DFT results

When a bismuth substitutional on aluminum in alpha-AlF₃ is calculated with hybrid DFT (HSE06) (remark: spin-orbit coupling matters here, and is left out; a charge may not be stable; the host's gap may be too narrow), the transition level above valence band (0/-1) is 9.18 eV, the transition level below conduction band (0/-1) is 1.36 eV, the transition level above valence band (-1/-2) is 9.30 eV and the transition level below conduction band (-1/-2) is 1.25 eV.

We ran TASK on an O vacancy with added 2 H near the interface of SiO2 on relaxed Si0.25Ge0.75(001) (0.0 Å into the amorphous SiO2 from interface 1) (remark: one site in one model; one charge is only metastable; the passivant doesn't stay bonded at the defect; the same calculation in HSE06 missed its lab check) and found that its transition level above valence band of Si0.25Ge0.75 (+2/+1) is -0.49 eV, its transition level above valence band of Si0.25Ge0.75 (+2/0) is -2.30 eV and its transition level above valence band of Si0.25Ge0.75 (+1/0) is -4.11 eV.

When PF₂(ads) → PF(ads) + F(ads) on the Pt(111) surface is calculated with rev-vdW-DF2 (remark: not checked against measurements), the reaction energy (each species adsorbed separately) is 0.95 eV.

We ran PBEsol on rescaled r2SCAN geometries on a free-standing 1.85 nm thick (111) film of TiAl (space group P4/mmm) (indices of the four-atom cell, 8 atomic layers, 300 K, current along [1-10]) (remark: not checked against measurements; a lower magnetic state may have been missed; functionals differ widely on its moments) and found that its ballistic conductance per width (Fermi level shifted by -0.2 eV) is 14.8 G₀/nm, its ballistic conductance per width (Fermi level shifted by -0.1 eV) is 14.8 G₀/nm, its ballistic conductance per width (Fermi level shifted by +0.1 eV) is 13.6 G₀/nm and its ballistic conductance per width (Fermi level shifted by +0.2 eV) is 12.4 G₀/nm.

When the etch step HBr(g) → Br (on 2 Zn) + H (on 1 O), with the surface's O-Zn formed, and F-Zn and O-Zn parted (HBr splitting its H-Br bond, starting over Zn and O) on fluorinated wurtzite ZnO(10-10), with 11.9 F per nm² (1.34 nm² cell) is calculated with r2SCAN+rVV10 (remark: the surface is metastable, as it has a lower form), the highest occupied level of the slab (before the step, relative to vacuum) is -7.96 eV, the lowest unoccupied level of the slab (before the step, relative to vacuum) is -6.21 eV and the change in the cell's outward dipole (with the products adsorbed, from the surface before the step) is 0.13 e Å.

We ran DFT (PBEsol) on Ni₃Al (space group Pm3̄m, cubic) (L12-ordered, fully relaxed [111] tensile test) (remark: past the first instability in PBEsol) and found that its magnetic moment (per 4-atom cell, at 12.5% tensile strain) is 0.59 μB, its magnetic moment (per 4-atom cell, at 15% tensile strain) is 0.54 μB, its magnetic moment (per 4-atom cell, at 17.5% tensile strain) is 0.49 μB, its magnetic moment (per 4-atom cell, at 20% tensile strain) is 0.46 μB, its magnetic moment (per 4-atom cell, at 22.5% tensile strain) is 0.45 μB and its magnetic moment (per 4-atom cell, at 25% tensile strain) is 0.47 μB.

We ran one-shot HSE06 on r2SCAN+rVV10 orbitals and geometries on a free-standing (001) slab of polar orthorhombic (Pca21) ZrO₂ with 6 cation layers (c as the polar axis, (1×2) cell, adsorbates: 2 OH⁻ (positive face) and 2 H⁺ (negative face), defects per 53 Å² cell: 1 Mg_Zr and 1 V_O, dopant site: outermost cation layer at the positive polar face) (remark: not checked against measurements; the doped film is only metastable; includes a lasting rearrangement of the host; sensitive to the arrangement of H; the k-mesh can miss a band edge) and found that its ionisation energy (polarization's positive face) is 6.91 eV, its ionisation energy (polarization's negative face) is 6.22 eV, its electron affinity (polarization's positive face) is 2.16 eV, its electron affinity (polarization's negative face) is 1.48 eV and its computed band gap (counting any surface states) is 4.7 eV.

We ran hybrid DFT (HSE06) on O_i point defect near the interface of a-Al₂O₃ on a-In₃GaZn₂O₈ (interface 2, 2.9 Å into a-Al₂O₃, bonds to 2 Al + 1 In (q = +2) and to 2 Al + 1 Zn (q = -2)) (remark: one site in one model; the defect moves or rebonds away from this site; this method missed its lab check) and found that its isotropic O-17 hyperfine coupling of the atom with the most spin (charge state +1) is -55.4 MHz.